According to r2SCAN+rVV10, Ba2Ta2O7 [Cmcm] has a ρ of 7.77 g cm⁻³, a formation energy with respect to competing phases of 20 meV/atom and a cohesive energy E_c of 7.08 eV per atom.

At the DFT (r2SCAN) level, TaGa [Cmcm] shows a ρ of 12.87 g cm⁻³, a formation energy with respect to competing phases of 53 meV/atom, a cohesive energy E_c of 5.63 eV per atom and a DOS at the Fermi level of 0.21 per eV per atom.

According to DFT (r2SCAN), Mg7RuBe8Si16P32 [P1] has a ρ of 2.49 g cm⁻³, a formation energy with respect to competing phases of 88 meV/atom and a cohesive energy E_c of 4.02 eV per atom.

At the DFT-PBEsol level, Li8Au [I4/mmm] shows a ρ of 2.66 g cm⁻³, a formation energy with respect to competing phases of 9 meV/atom and a DOS at the Fermi level of 0.42 per eV per atom.

According to DFT (r2SCAN), LaGd3 [P6_3/mmc] has a ρ of 7.17 g cm⁻³, a formation energy with respect to competing phases of 19 meV/atom, a cohesive energy E_c of 3.99 eV per atom and a DOS at the Fermi level of 0.66 per eV per atom.

At the r2SCAN+U level, La15Cu16AlO48 [R3] shows a ρ of 7.05 g cm⁻³ and a formation energy with respect to competing phases of 56 meV/atom.

At the DFT (r2SCAN) level, Hf2NbC2 [C2/m] shows a ρ of 10.99 g cm⁻³, a formation energy with respect to competing phases of 95 meV/atom, a cohesive energy E_c of 7.66 eV per atom and a DOS at the Fermi level of 0.43 per eV per atom.

At the revTPSS level, Nd5Ir3 [P4/ncc] shows a ρ of 10.80 g cm⁻³ and a DOS at the Fermi level of 0.73 per eV per atom.

According to DFT (r2SCAN), 3R-CaSi2 has a ρ of 2.38 g cm⁻³, a formation energy with respect to competing phases of -15 meV/atom, a cohesive energy E_c of 4.24 eV per atom and a DOS at the Fermi level of 0.22 per eV per atom. When CaSi2 (C12, R-3m) is measured, the density is 2.5 g/cm³.

According to DFT (r2SCAN), AgCuHgSiS4 [Pc] has a ρ of 5.30 g cm⁻³, a formation energy with respect to competing phases of 3 meV/atom and a cohesive energy E_c of 3.41 eV per atom.

According to r2SCAN+D4, GeSbSe [C2/m] has a ρ of 5.28 g cm⁻³ and a formation energy with respect to competing phases of 62 meV/atom.

At the r2SCAN+rVV10 level, La3AsTe3 [P2_1/m] shows a ρ of 5.66 g cm⁻³, a formation energy with respect to competing phases of 112 meV/atom and a cohesive energy E_c of 5.08 eV per atom.

At the r2SCAN+rVV10 level, Pb6SiO8 [F-43m] shows a ρ of 7.91 g cm⁻³, a formation energy with respect to competing phases of 33 meV/atom and a cohesive energy E_c of 4.70 eV per atom.

At the DFT (r2SCAN) level, Ni31Ga [I4/mmm] shows a ρ of 9.25 g cm⁻³, a formation energy with respect to competing phases of 9 meV/atom, a cohesive energy E_c of 4.62 eV per atom and a DOS at the Fermi level of 1.23 per eV per atom.

At the DFT (r2SCAN) level, ScCu2In5 [Cmcm] shows a ρ of 7.49 g cm⁻³, a formation energy with respect to competing phases of 103 meV/atom, a cohesive energy E_c of 3.11 eV per atom and a DOS at the Fermi level of 0.41 per eV per atom.

At the DFT-PBEsol level, YFe2GaC [Cmcm] shows a ρ of 6.91 g cm⁻³, a formation energy with respect to competing phases of 49 meV/atom and a DOS at the Fermi level of 0.55 per eV per atom.